| formula | space group | theory | Sommerfeld coefficient γ in r2SCAN [mJ/(mol K²)] |
|---|---|---|---|
| Hf2CS MAX phase | - | r2SCAN with the coupling to phonons | 1.54 |
| WAs2 | C2/m, monoclinic | r2SCAN with the coupling to phonons | 3.65 |
| PrAgAs2 | Pnma, orthorhombic | r2SCAN with the coupling to phonons | 1.31 |
| Ir5In2Sn5 | I4mm | r2SCAN with the coupling to phonons | 24.45 |